Computed values

When an N atom (in C4H12N2Si; bonded to 2 C and Si, and to Al of the surface) of reacted SiH2(NMe2)2 (split into C4H12N2Si (on Al and Ru) and 2 × H (on Ru)) on bare RuAl(110) (coverage 1.00 per nm²) is calculated with r²SCAN ΔSCF on r²SCAN+rVV10 geometries (remark: not checked against measurements; other products may be lower), the core-level N 1s binding-energy shift (relative to N bonded to 2 C and Si in gaseous SiH2(NMe2)2, after adding the adsorbate-free surface's work function) is -0.62 eV, the initial-state part of the N 1s shift (relative to N bonded to 2 C and Si in gaseous SiH2(NMe2)2, after adding the adsorbate-free surface's work function) is 1.88 eV and the final-state (screening) part of the N 1s shift (relative to N bonded to 2 C and Si in gaseous SiH2(NMe2)2, after adding the adsorbate-free surface's work function) is -2.50 eV. When an N atom (in C8H20N2Si; bonded to H, C and Si) of reacted SiH2(NHtBu)2 (split into C8H21N2Si (on Ru) and H (on Ru)) on bare Ru(0001) surface (coverage 0.63 per nm²) is calculated with r²SCAN ΔSCF on r²SCAN+rVV10 geometries (remark: not checked against measurements; other products may be lower), the core-level N 1s binding-energy shift (relative to N bonded to H, C and Si in gaseous SiH2(NHtBu)2, after adding the adsorbate-free surface's work function) is -0.64 eV, the initial-state part of the N 1s shift (relative to N bonded to H, C and Si in gaseous SiH2(NHtBu)2, after adding the adsorbate-free surface's work function) is 1.48 eV and the final-state (screening) part of the N 1s shift (relative to N bonded to H, C and Si in gaseous SiH2(NHtBu)2, after adding the adsorbate-free surface's work function) is -2.12 eV. When an N atom (in C4H11NSi; bonded to 2 C and Si; accepting an H bond from O) of the adsorbed product of the step O-SiMe2(NMe2)* + H → O-SiMe(NMe2)(CH2)* + H2 (earlier: SiMe2(NMe2)2 binds at O-H and loses NMe2 as HNMe2) on SiO2(101) (α-cristobalite, single SiOH: 4.9 nm⁻²) (coverage 0.61 per nm²) is calculated with HSE06 ΔSCF on r²SCAN+rVV10 geometries (remark: not checked against measurements; the product may have lower forms), the core-level N 1s binding-energy shift (relative to N bonded to 2 C and Si in gaseous SiMe2(NMe2)2) is 0.91 eV. We ran r²SCAN ΔSCF on r²SCAN+rVV10 geometries on an N atom (in C4H12N2Sn; bonded to 2 C and Sn) of reacted Sn(NMe2)4 (split into C4H12N2Sn (on W) and 2 × C2H6N (on W)) on bare W(110) (coverage 0.88 per nm²) (remark: not checked against measurements; other products may be lower; the hole is probably overscreened in this small cell; a charge-transfer final state, so the main line may lie higher) and found that its core-level N 1s binding-energy shift (relative to N bonded to 2 C and Sn in gaseous Sn(NMe2)4, after adding the adsorbate-free surface's work function) is -0.56 eV and its final-state (screening) part of the N 1s shift (relative to N bonded to 2 C and Sn in gaseous Sn(NMe2)4, after adding the adsorbate-free surface's work function) is -2.12 eV. When a N–Si defect pair (N_O–Si_Ga) in InGaZnO4 [P2/m, #10] (Ga and Zn ordered in rows, charge 0, on the O site with 2 Ga at 1.90 Å and 2 Zn at 1.99 to 2.34 Å, atom: N with 1 Si at 1.70 Å, 1 Ga at 1.93 Å and 2 Zn at 1.98 to 2.18 Å, part of the defect) is calculated with PBEsol ΔSCF on r²SCAN geometries (remark: such values missed their lab check), the core-level N 1s binding-energy shift (relative to N on O's site at charge -1) is 0.70 eV. We ran PBEsol ΔSCF on r²SCAN+rVV10 geometries on an N atom (bonded to N, and to 3 Mo of the surface; one of 2 alike) of intact adsorbed N2 on bare Mo(110) surface (coverage 0.89 per nm²) (remark: not checked against measurements) and found that its core-level N 1s binding-energy shift (relative to N bonded to N in gaseous N2, after adding the adsorbate-free surface's work function) is -6.52 eV. We ran r²SCAN ΔSCF on N on a lattice site (N_C) in cubic diamond (C) (charge -1, atom: N with 3 C at 1.44 Å, part of the defect) (remark: such values missed their lab check) and found that its core-level N 1s binding-energy shift (relative to N on C's site at charge +1) is -4.99 eV, its initial-state part of the N 1s shift (relative to N on C's site at charge +1) is -5.49 eV and its final-state (screening) part of the N 1s shift (relative to N on C's site at charge +1) is 0.50 eV. We ran HSE06 ΔSCF on r²SCAN geometries on a P–H defect pair (P_Si–H_i) in sinoite (Si2N2O) (charge -2, atom: N with 1 H at 1.08 Å and 2 Si at 1.68 to 1.69 Å, 1.1 Å from the defect) (remark: such values missed their lab check) and found that its core-level N 1s binding-energy shift (relative to the perfect crystal) is -1.92 eV. When an N atom (bonded to 3 C, and to Si of the surface) of intact adsorbed NMe3 on Si(100)-p(2×2) (clean, buckled dimers) (coverage 0.85 per nm²) is calculated with HSE06 ΔSCF on r²SCAN+rVV10 geometries (remark: not checked against measurements), the core-level N 1s binding-energy shift (relative to N bonded to 3 C in gaseous NMe3) is 1.62 eV. We ran PBEsol ΔSCF on r²SCAN+rVV10 geometries on an N atom (in C4H13HfN2; bonded to 2 C and Hf) of the adsorbed product of the step O-Hf(NMe2)3* → O-HfH(NMe2)2* + MeN=CH2 (earlier: Hf(NMe2)4 binds at O-H and loses NMe2 as HNMe2) on hydroxylated m-HfO2(-111) with terminal and bridging OH coverages of 2.3 and 2.3 nm⁻² (coverage 0.76 per nm²) (remark: not checked against measurements; the product may have lower forms) and found that its core-level N 1s binding-energy shift (relative to N bonded to 2 C and Hf in gaseous Hf(NMe2)4) is -0.28 eV. When an N atom (bonded to 2 C and Hf; one of 2 alike) of intact adsorbed Hf(NEtMe)4 on clean monoclinic ZrO2(-111) surface (coverage 0.75 per nm²) is calculated with HSE06 ΔSCF on r²SCAN+rVV10 geometries (remark: not checked against measurements), the core-level N 1s binding-energy shift (relative to N bonded to 2 C and Hf in gaseous Hf(NEtMe)4) is -0.72 eV. When an N atom (bonded to 1 H at 1.05 Å and 3 Si at 1.84 to 1.89 Å; bonded to the added H; 0.1 Å into the amorphous Si4O5N2 from the interface) at interstitial H (charge +1; at the interface) in a stack of (001)Si/Si4O5N2 structure is calculated with r²SCAN ΔSCF on HSE06 geometries (remark: atoms' shifts narrowly missed their lab check; one small model of the interface), the core-level N 1s binding-energy shift (relative to the same atom without the defect) is 2.35 eV. We ran PBEsol ΔSCF on HSE06 geometries on an N atom (bonded to 1 H at 1.02 Å and 2 Si at 1.74 to 1.75 Å; 2.1 Å from the defect's centre; 2.0 Å into the amorphous Si3N4 from the interface at the Ga face (0001) of GaN) at an N vacancy (charge +1; 3.7 Å into the amorphous Si3N4 from the interface at the Ga face (0001) of GaN) in a stack of Si3N4/GaN structure with polar interfaces (remark: atoms' shifts narrowly missed their lab check; one small model of the interface; includes a wider rearrangement of the stack; includes this model's interface dipole) and found that its core-level N 1s binding-energy shift (relative to the mean line inside the GaN without the defect) is 0.71 eV, its initial-state part of the N 1s shift (relative to the mean line inside the GaN without the defect) is -0.16 eV and its final-state (screening) part of the N 1s shift (relative to the mean line inside the GaN without the defect) is 0.87 eV. When an N atom (in C3H10NSi; bonded to H and Si, and to Ta of the surface) of reacted SiMe3(NHSiMe3) (split into C3H10NSi (on Ta) and C3H9Si (on Ta)) on bare cubic TaN(100), distorted (coverage 0.65 per nm²) is calculated with RPBE ΔSCF on r²SCAN+rVV10 geometries (remark: not checked against measurements; the thin slab distorts; the surface is metastable, as it has a lower form; the slab is probably too thin, so it may be 0.4 eV off; other products may be lower), the core-level N 1s binding-energy shift (relative to N bonded to H and 2 Si in gaseous SiMe3(NHSiMe3), after adding the adsorbate-free surface's work function) is -2.58 eV. When As on N's site next to interstitial Ga in wurtzite GaN [P63mc] (charge +3, atom: N with 5 Ga at 1.98 to 2.11 Å, 2.0 Å from the defect) is calculated with HSE06 ΔSCF on r²SCAN geometries (remark: such values missed their lab check), the core-level N 1s binding-energy shift (relative to the perfect crystal) is 1.82 eV. When an N atom (in C4H12N2Si; bonded to 2 C and Si, and to Rh of the surface) of reacted SiH2(NMe2)2 (split into C4H12N2Si (on Rh) and 2 × H (on Rh)) on bare Rh(111) surface (coverage 1.01 per nm²) is calculated with r²SCAN ΔSCF on r²SCAN+rVV10 geometries (remark: not checked against measurements; other products may be lower), the core-level N 1s binding-energy shift (relative to N bonded to 2 C and Si in gaseous SiH2(NMe2)2, after adding the adsorbate-free surface's work function) is 0.03 eV, the initial-state part of the N 1s shift (relative to N bonded to 2 C and Si in gaseous SiH2(NMe2)2, after adding the adsorbate-free surface's work function) is 2.84 eV and the final-state (screening) part of the N 1s shift (relative to N bonded to 2 C and Si in gaseous SiH2(NMe2)2, after adding the adsorbate-free surface's work function) is -2.81 eV.